Simulation summary

DFT (r2SCAN) gives Pb1 Se5 Sn4 (space group I4/m) (uniaxially strained by +2.4% along [100]) a theoretical bandgap energy of 0.00 eV.

DFT (r2SCAN) gives HgInAsS (space group R3m) a C44 of 19.77 GPa, a Poisson's ratio (Voigt–Reuss–Hill average) of 0.326, a longitudinal acoustic velocity (polycrystalline average) of 3.671 km/s, an aggregate shear-wave velocity V_S of 1.864 km/s and an elastic Debye temperature θ_D of 206.2 K.

r²SCAN+D3(BJ) gives Se2 Te1 (space group P-3m1) a theoretical density of 5.795 g cm⁻³, a ⟨d_NN⟩ of 2.818 Å, a cell length a of 3.941 Å, a cell parameter along the c axis of 6.083 Å and a minimum pair distance r_min around Te sites of 2.818 Å.

optB88-vdW predicts that CuCo2Sn2 (space group Pmma) (remark: doubtful: it includes the strain energy of another functional's geometry) has an E_form of 0.05 eV atom⁻¹.

PET-OMat-S (machine-learned potential) gives Ga1 N4 Sc2 Y1 (space group Cm) a shear modulus (VRH average) of 84.38 GPa, an E_VRH of 215.6 GPa, a Poisson's ratio (Voigt–Reuss–Hill average) of 0.278, a longitudinal acoustic velocity (polycrystalline average) of 7.239 km/s, an aggregate shear-wave velocity V_S of 4.016 km/s and an elastic Debye temperature θ_D of 580.4 K.

PET-OMAD-S (machine-learned potential) predicts that As3 Be4 Cs1 (space group P4/mmm) has a volume of 18.1 Å3/atom.

DFT (r2SCAN) gives As2 Ba1 Ge1 Sr1 (space group P21) ((001) in-plane biaxial strain of +0.75%) an average electron effective mass of 0.53 m_e.

DFT (r2SCAN) gives Fe1 Hf1 Li1 O6 Zr1 (space group R3) a maximum atom-resolved spin moment of 4.062 μB.